First-principles data

## InCu$_2$Sb [R-3m]
HSE06 results
remark: doubtful: it relaxed to a cell whose proportions differ from the given one's by over 8%
E$_{form}$: 0.13 eV/atom

## LaTiNiAs$_2$ [I-4m2]
r²SCAN-L results
E$_{form}$: -0.99 eV/atom

## MgSc$_3$C [Pm-3m]
r²SCAN-L results
E$_{form}$: -0.41 eV/atom

## MgZn$_4$Te$_2$Se$_3$ [P1]
PET-OMat-S (machine-learned potential) results
E$_{form}$: -0.69 eV/atom

## strontium orthosilicate (Sr$_2$SiO$_4$) [I4/mmm]
LDA results
remark: doubtful: it includes the strain energy of another functional's geometry
E$_{form}$: -3.35 eV/atom
lab value: Sr2SiO4 (phase not stated): formation enthalpy -2304.5 kJ/mol (298 K)

## BaCaAgBi [F-43m]
WC results
E$_{form}$: -0.61 eV/atom

## BaLu$_3$ [P4/mmm]
LAK results
remark: doubtful: it includes the strain energy of another functional's geometry
E$_{form}$: 0.26 eV/atom

## Pd$_8$SnGe [C2/m]
PBEsol results
E$_{form}$: -0.28 eV/atom